When non-crystalline AlHfYOx (Al:Hf:Y = 63:27:10) is calculated with DFT-r2SCAN (remark: a learned potential made the glass), the static relative permittivity ε_r is 11.8.

We ran r²SCAN+rVV10 on non-crystalline SiZnAlOx (Si:Zn:Al = 65:18:17) (remark: a learned potential made the glass) and found that its mass density (ρ) is 2.755 g/cm³, its Young's modulus is 74.7 GPa, its mean cationic coordination number ⟨CN⟩ is 4.02, its bond length (mean) is 1.711 angstrom and its ΔE_form is -2.80 eV/atom.

We ran DFT-r2SCAN on non-crystalline Hf-Al-Mg-O-N (cation ratio Hf:Al:Mg = 82:10:8, N/(N+O) = 0.05) (remark: a learned potential made the glass) and found that its static relative permittivity ε_r is 17.8.

We ran r²SCAN with HSE06's shift on amorphous Ge25As11Te35Se29 (remark: a learned potential made the glass) and found that its refractive index at a wavelength of 1550 nm is 3.495.